First-principles data

Formula  Space group  Method  Remark  Energy of mixing from ScF3 and YF3 in the Pm-3m structure [meV/atom]
YScF6  Fm-3m  LDA  doubtful: it includes the strain energy of another functional's geometry  -4.186